SrNiSn (C2/m, monoclinic) | SevenNet-0 (machine-learned potential) | bulk modulus 43 GPa
Ca₂Ga₄SnGe (Cmmm, orthorhombic) | vdW-DF2 | volume 24.9 Å³/atom
CrMoP₂ (P-3m1, trigonal), 1/1 superlattice | MACE-MPA-0 (machine-learned potential) | bulk modulus 199 GPa
NiPtZn₆ (P4/nmm, tetragonal), 2/2 superlattice | r²SCAN | volume 13.3 Å³/atom
OsCoSn₄ (I422, tetragonal) | MS-PBEl (remark: doubtful: it includes the strain energy of another functional's geometry) | formation energy 0.00 eV/atom
MnCu4ZnAl2 (P4/mmm) | r²SCAN | net magnetic moment 0.46 μB/atom
CrSCl, ultrathin sheet | LDA (VWN) | net magnetic moment 1.00 μB/atom
B2AsP (P-4m2), 1 + 1 superlattice | LDA | mean electron effective mass 0.33 m_e
WAs (Pnma) | MS-PBEl | density of states within about 0.4 eV of the Fermi level 0.494 states/eV per atom
Hf3Ti3Te4Se2 (R32), 2 + 2 superlattice | optB88-vdW (remark: doubtful: it includes the strain energy of another functional's geometry) | formation energy -0.73 eV/atom
Cd3Hg3S4Se2 (P1), 1 + 1 superlattice | PBEsol (remark: doubtful: two programs disagree under PBEsol) | extinction coefficient at 589 nm 0.633
Cu₃FeSe₂S₂ (P-42m, tetragonal), 2/2 superlattice | HSE06 | calculated band gap 0.00 eV
Sc₂NiPd (P4/mmm, tetragonal), 4/4 superlattice | PBEsol | density 6.477 g/cm³ | mean distance to the nearest neighbour 2.765 Å | lattice constant a 3.224 Å | lattice constant c 25.17 Å | mean distance from Pd to its 8 nearest neighbours 2.805 Å | mean distance from Ni to its 8 nearest neighbours 2.734 Å
Sr₂FeRuO₆ (Fm-3m, cubic) | r²SCAN (remark: doubtful: the gap is so narrow that the bands may be crossed or inverted) | calculated band gap 0.11 eV
ScAlTe₃ (Imm2, orthorhombic), 1/1 superlattice | r²SCAN | formation energy -0.81 eV/atom
Cu4Ge2TeSSe4 (Cm), 1 + 1 superlattice | N12 | onset of strong absorption (10 per μm) 1.023 eV | reflectance at 589 nm 34.55 % | refractive index at 589 nm 3.182 | extinction coefficient at 589 nm 1.399 | refractive index at 193 nm 2.087 | extinction coefficient at 193 nm 1.915
ZrSnSi2O8 (P2/c), 2 + 2 superlattice | DD-RSH-CAM | onset of strong absorption (10 per μm) 6.652 eV | reflectance at 589 nm 9.241 % | refractive index at 589 nm 1.873 | extinction coefficient at 589 nm 0.000 | refractive index at 193 nm 2.209 | extinction coefficient at 193 nm 0.096
Mg₃ZnSeSTe₂ (Pm, monoclinic), 2/2 superlattice | r²SCAN | mean electron effective mass 0.24 m_e
MnCoGe (P6₃/mmc, hexagonal) | PBEsol | formation energy -0.23 eV/atom
NiAs-type BaO (P63/mmc) | PET-OMAD-S (machine-learned potential) | volume 20.1 Å³/atom
ReMoB2 (P2/c), 2 + 2 superlattice | r²SCAN | mean distance from Mo to its 7 nearest neighbours 2.335 Å | mean distance from Re to its 7 nearest neighbours 2.316 Å
GeBi2S2Te2 (Imm2) | PET-MAD-S 1.6 (machine-learned potential) | volume 30.5 Å³/atom
Hg₂SnGeAs₄ (I-4, tetragonal) | LDA (remark: doubtful: it includes the strain energy of another functional's geometry) | formation energy 0.02 eV/atom
La₄MgAgPb₂ (P4/mmm, tetragonal), 1/1 superlattice | HSE06 | calculated band gap 0.00 eV
TiVB₂ (C2/m, monoclinic), 4/4 superlattice | PET-OMAD-S (machine-learned potential) | formation energy -0.88 eV/atom
Fe₃CuBi₄Te₄ (Pm, monoclinic) | r²SCAN (remark: not the ground state) | density 6.949 g/cm³ | mean distance to the nearest neighbour 2.618 Å | lattice constant a 6.355 Å | lattice constant b 4.443 Å | lattice constant c 13.35 Å | β of the conventional cell 91.10 °
Cu₂SnSTe₂ (Imm2, orthorhombic) | r²SCAN | formation energy -0.24 eV/atom
YZrCo₂Al (Imm2, orthorhombic) | HSE06 | density of states within about 0.4 eV of the Fermi level 0.578 states/eV per atom
MnCu₅ (Amm2, orthorhombic) | r2SCAN+rVV10 (remark: not the ground state; doubtful: it includes the strain energy of another functional's geometry) | formation energy 0.03 eV/atom
BaSrC4 (C2/m), 2 + 2 superlattice | r²SCAN | mean electron effective mass 0.56 m_e
hexagonal delafossite ScCuO₂ | HSE06 | calculated band gap 3.70 eV; vs measured: ScCuO2 (phase not stated): optical gap = 3.3 eV
sphalerite-type CdSe | Stillinger-Weber (force field) | longitudinal speed of sound in a polycrystal 4.072 km/s | transverse speed of sound in a polycrystal 2.333 km/s | elastic Debye temperature 255.1 K; vs measured: CdSe (P63mc): longitudinal speed of sound = 3.57 km/s (single crystal, low temperature, resonant Brillouin scattering), transverse speed of sound = 1.54 km/s (single crystal, 300 K, piezoelectrically active shear mode), Debye temperature = 181 K